{"formula": "orthorhombic Ag₂BrCl", "sg": "Cmmm, No. 65", "case": "on the lattice of Na2BrCl", "xc": "hybrid DFT (HSE06)", "computed minimum direct energy gap [eV]": 2.746}
{"formula": "cubic Cu₄CoTa", "sg": "F4̄3m, No. 216", "xc": "hybrid DFT (HSE06)", "remark": "doubtful: a missing or small moment may come from starting with too little spin, or none", "lowest zone-centre optic mode frequency (negative when imaginary) [1/cm]": 63.97}
{"formula": "monoclinic CoAuNa₂O₄", "sg": "Cm, No. 8", "case": "+1.5% biaxial strain in the (100) plane, other dimensions held", "xc": "HSE12s", "magnetization M [μ_B/atom]": 0.00}
{"formula": "MgVO2", "sg": "C2/m", "case": "-1% uniaxial strain along [100]", "xc": "WC", "magnetization M [μ_B/atom]": 0.00}
{"formula": "rhombohedral Cu₃K₂CsAs₂", "sg": "R3̄m, No. 166", "case": "at 4 GPa", "xc": "DFT (r2SCAN)", "remark": "doubtful", "average high-frequency dielectric constant": 8.010, "orientationally averaged refractive index in the long-wavelength limit": 2.830}
{"formula": "cubic Ti₃Te", "sg": "Pm3̄n, No. 223", "xc": "DFT-PBEsol", "atomic volume [A^3/atom]": 16.8}
{"formula": "Ti2IrSi5", "sg": "C222", "case": "on the lattice of Ti2IrAl5", "xc": "HISS+SOC", "computed energy gap [eV]": 0.00}
{"formula": "monoclinic NbW", "sg": "P2₁/m, No. 11", "case": "on the lattice of TaNb", "xc": "SCAN+rVV10", "mean density of states in a window of roughly ±0.2 eV centred on EF [states/eV per atom]": 0.742, "mean Fermi speed [10⁵ m/s]": 5.666}
{"formula": "GaAl2BN4", "sg": "I-42m", "case": "-3% biaxial strain in the (001) plane, other dimensions held", "xc": "r²SCANh", "computed energy gap [eV]": 4.51}
{"formula": "tetragonal RhSc₂Mg", "sg": "P4mm, No. 99", "case": "at 6 GPa", "xc": "hybrid DFT (HSE06)", "atomic volume [A^3/atom]": 18.5}
{"formula": "tetragonal InAlLa₂Ca₄O₂", "sg": "I4/mmm, No. 139", "xc": "HISS", "remark": "without LO-TO splitting", "highest phonon wavenumber at q = 0 (without LO–TO splitting) [1/cm]": 333}
{"formula": "monoclinic AgBS₂", "sg": "C2/c, No. 15", "case": "-1% biaxial strain in the (001) plane", "xc": "ωB97X", "computed minimum direct energy gap [eV]": 7.684}
{"formula": "tetragonal CdMgGe₂As₄", "sg": "I4̄, No. 82", "case": "-1% uniaxial strain along [100]", "xc": "mBJ", "computed energy gap [eV]": 1.14}
{"formula": "tetragonal Ir₂CaSiP", "sg": "I4mm, No. 107", "xc": "hybrid DFT (HSE06)", "mean density of states in a window of roughly ±0.2 eV centred on EF [states/eV per atom]": 0.199, "Hill-averaged shear modulus GH [GPa]": 113.5, "Young's modulus (Voigt–Reuss–Hill average) [GPa]": 277.8, "elastic constant C11 [GPa]": 337.5, "elastic constant C12 [GPa]": 132.7, "elastic constant C13 [GPa]": 84.30}
{"formula": "cubic Ti₄N", "sg": "Pm3̄m, No. 221", "case": "on the lattice of Zr4N", "xc": "LDA (VWN)", "mean density of states in a window of roughly ±0.2 eV centred on EF [states/eV per atom]": 1.458, "largest local magnetic moment (spin contribution) [μB]": 0.000}
{"formula": "rhombohedral PbGeSeTe", "sg": "R3m, No. 160", "xc": "PBEsol+SOC", "atomic volume [A^3/atom]": 27.3}